Computed values

[DFT-PBEsol] hydroxylated w-ZnO(0001) with a bridging OH density of 5.6 nm⁻², band of the umbrella of CH3 bonded to Si (3 modes per cell) at the reacting site after the step O-H* + SiMe3(NMe2) → O-SiMe3* + HNMe2, 1.1 nm² cell (remark: such values missed their lab check in r2SCAN+rVV10; the slab has an unscreened polarization field; the product may have lower forms): harmonic wavenumber (intensity-weighted mean) = 1191 cm-1
[r²SCAN+rVV10] bare h-La2O3(0001), Hf atom (in Cl3Hf; bonded to 3 Cl, and to 2 O of the surface) of the adsorbed product of the step HfCl4 → HfCl3* + Cl*, coverage 0.83 per nm² (remark: the product may have lower forms): shortest bond length Hf-Cl = 2.38 Å, longest bond length Hf-Cl = 2.63 Å, shortest bond length Hf-O (to the surface) = 1.91 Å, longest bond length Hf-O (to the surface) = 1.99 Å, height above the adsorbate-free surface's top heavy atom = 2.0 Å